Calculations on the transition state of the gas-phase ligand exchange Pt(MeCp)(CH3)3 + SiCl4 → Pt(MeCp)(CH3)2Cl + SiCl3CH3 (singlet path) with ωB97X-D3(BJ) yield a breaking platinum–carbon bond distance of 2.76 angstrom, a Mayer bond index of the breaking Pt···C bond of 0.19, a breaking silicon–chlorine bond distance of 2.41 angstrom, a Mayer bond index of the breaking Si···Cl bond of 0.62, a r(Pt–Cl) for the bond being formed of 3.03 angstrom and a Mayer's bond order for the nascent platinum-chlorine bond of 0.34. Calculations on the transition state of the gas-phase protolysis Pt(MeCp)(CH3)3 + CH3C(O)OH → Pt(CH3C(O)O)(MeCp)(CH3)2 + CH4 (on the singlet potential energy surface) with ωB97X-D3(BJ) yield a breaking platinum–carbon bond distance of 2.30 angstrom, a Mayer bond index of the breaking Pt···C bond of 0.48, a breaking hydrogen–oxygen bond distance of 1.27 angstrom, a Mayer bond index of the breaking H···O bond of 0.42, a r(Pt–O) for the bond being formed of 2.17 angstrom and a Mayer's bond order for the nascent platinum-oxygen bond of 0.36.